First-principles data

Q: What does PBEsol on HSE06 geometries give for Tc replacing Si (Tc_{Si}) in beta-Si3N4 (charge 0, spin 1/2, about Cs symmetry, nucleus: N with 2 Si at 1.70 to 1.71 Å and 1 Tc at 1.90 Å, 1.9 Å from the atom with the most spin, mean of 2 alike)?
A: The isotropic ¹⁴N hfcc is -0.27 MHz, the ¹⁴N anisotropic hyperfine constant b (A∥ = a + 2b) is 5.38 MHz, the ¹⁴N quadrupole coupling constant e²qQ/h is -1.25 MHz and the site spin magnetisation (Voronoi-cell integration) is 0.107 electrons.

Q: What does HSE give for Ta replacing Al (Ta_{Al}) in wurtzite AlN (charge 0, spin 1, about C3v symmetry, nucleus: N with 3 Al at 1.86 to 1.89 Å and 1 Ta at 2.04 Å, 2.04 Å from the atom with the most spin, mean of 3 alike)?
A: The isotropic ¹⁴N hfcc is -1.35 MHz, the ¹⁴N anisotropic hyperfine constant b (A∥ = a + 2b) is 1.31 MHz, the ¹⁴N quadrupole coupling constant e²qQ/h is 0.53 MHz, the quadrupole asymmetry parameter is 0.71, the site spin magnetisation (Voronoi-cell integration) is 0.084 electrons and the PAW-sphere s spin population of the atom is -0.001 electrons.

Task: estimate the DD-PBE0 on HSE06 geometries result for N on B's site next to a vacancy of B in h-BN (P63/mmc) (at the measured lattice, charge +1, spin 1, about C2v symmetry, nucleus: N with 3 B at 1.42 to 1.44 Å, 2.91 Å from the atom with the most spin, mean of 2 alike).
Answer: isotropic ¹⁴N hfcc 0.44 MHz, ¹⁴N anisotropic hyperfine constant b (A∥ = a + 2b) 0.68 MHz, ¹⁴N quadrupole coupling constant e²qQ/h -0.12 MHz and site spin magnetisation (Voronoi-cell integration) 0.025 electrons

Q: What does HSE give for the Zn-vacancy pair (Zn_{Ga}–V_{N}) in wurtzite GaN (P63mc) (charge +1, spin 1/2, about Cs symmetry, nucleus: N with 4 Ga at 1.90 to 1.98 Å, 1.9 Å from the atom with the most spin, mean of 2 alike) (remark: this charge is never the stable one)?
A: The isotropic ¹⁴N hfcc is 5.93 MHz, the ¹⁴N anisotropic hyperfine constant b (A∥ = a + 2b) is 1.70 MHz, the ¹⁴N quadrupole coupling constant e²qQ/h is 0.55 MHz, the quadrupole asymmetry parameter is 0.50, the site spin magnetisation (Voronoi-cell integration) is 0.034 electrons and the PAW-sphere s spin population of the atom is 0.002 electrons.